Computed values

According to r2SCAN+rVV10, Cu2O(110) with a Sr3GeO(100) overlayer has a work per unit area to separate the interface into two free surfaces of 2.18 J m-2, a minimum atom–atom distance between film and substrate of 1.83 angstrom and an interfacial dipole energy of -1.45 eV. At the r2SCAN+rVV10 with HSE06 band edges level, Im-3m Ta(110) on Cmc21 ZrGeTe4(010) (remark: this method failed a lab check: a barrier's change between two metals on one substrate) shows a Schottky barrier Φn of 0.237 eV and a Schottky barrier Φp of 0.401 eV. According to r2SCAN+rVV10, BL ZrBr (remark: this method failed a lab check: normal stiffness) has a layer-breathing force constant per unit area (Kz) of 55.9 GPa/nm. According to r2SCAN+rVV10 with HSE06 band edges, TcP3(100) on top of MgRh2O4(111) has a VBM of TcP3 relative to MgRh2O4 of 0.501 eV and a CBM of TcP3 relative to MgRh2O4 of -1.67 eV. According to DFT (r2SCAN), OsSi2 (osmium disilicide) (Cmce) has an E_form of -0.48 eV/atom. Experiment gives it a formation enthalpy of -114.7 kJ/mol. At the r2SCAN+rVV10 level, AlP(110) with an InAs(110) overlayer shows a work per unit area to separate the interface into two free surfaces of 0.840 J m-2, a minimum atom–atom distance between film and substrate of 2.35 angstrom and an interfacial dipole energy of -0.108 eV. According to r2SCAN+rVV10 with HSE06 band edges, Nd2O2S(0001) on top of Ge(111) (remark: 4f levels left out) has a VBM of Nd2O2S relative to Ge of -1.03 eV and a CBM of Nd2O2S relative to Ge of 2.19 eV. At the r2SCAN+rVV10 level, NdPt2(110) with a ZrGe(110) overlayer shows a work per unit area to separate the interface into two free surfaces of 3.22 J m-2, a minimum atom–atom distance between film and substrate of 2.58 angstrom and a work function difference (ZrGe minus NdPt2) of 0.0965 eV. At the r2SCAN+rVV10 level, Ni3Si(111) with a Sb(0001) overlayer shows a work per unit area to separate the interface into two free surfaces of 1.65 J m-2, a minimum atom–atom distance between film and substrate of 2.51 angstrom and a work function difference (Sb minus Ni3Si) of -1.10 eV. According to DFT (PBEsol), cubic BaNbO3 has an E_form of -2.96 eV/atom. According to r2SCAN+rVV10, R-3m As(0001) on I-42m Cu2HgGeS4(110) has a minimum atom–atom distance between film and substrate of 2.34 angstrom and an interfacial dipole energy of -0.643 eV. According to r2SCAN+rVV10, Si(111) with a SrIn2O4(001) overlayer has a work per unit area to separate the interface into two free surfaces of 2.18 J m-2, a minimum atom–atom distance between film and substrate of 1.71 angstrom and an interfacial dipole energy of -1.50 eV. According to r2SCAN+rVV10, I41/amd Mo2N(100) on Cmcm ZrSi2(010) has a work per unit area to separate the interface into two free surfaces of 3.58 J m-2, a minimum atom–atom distance between film and substrate of 1.74 angstrom and a work function difference (Mo2N minus ZrSi2) of -1.44 eV. At the r2SCAN+rVV10 with HSE06 band edges level, the baddeleyite-type HfO2(111)/Pt(111) interface shows a Schottky barrier Φn of 2.61 eV. Experimentally, Pt on HfO2 has a Schottky barrier for electrons of 3.3 eV (film, from band gap minus valence band offset, XPS). At the HSE06+SOC level, the MgTe0.375S0.625/MgSe0.6875S0.3125 interface grown on InP(001) shows a CBM of MgSe0.6875S0.3125 relative to MgTe0.375S0.625 of -0.166 eV, a VBM of MgTe0.375S0.625 relative to MgSe0.6875S0.3125 of 1.09 eV, a computed energy gap of MgTe0.375S0.625 of 2.73 eV and a computed energy gap of MgSe0.6875S0.3125 of 3.65 eV. According to r2SCAN+rVV10 with HSE06 band edges, a LaZn(111)/hexagonal MoTe2(0001) Schottky contact (remark: this method failed a lab check: a barrier's change between two metals on one substrate) has a Schottky barrier Φn of 0.268 eV and a Schottky barrier Φp of 0.940 eV.